Simulation summary

Crystal	Symmetry	Theory	Formation energy [eV atom⁻¹]
Fe2TiSc3Si4	Cm	r²SCAN	-0.67
Th5Y2O13	P1	r²SCAN	-4.05
UOBr	P4/nmm	r²SCAN+rVV10	-2.72
HgPb3Br6	C2/m	r²SCAN+rVV10	-0.91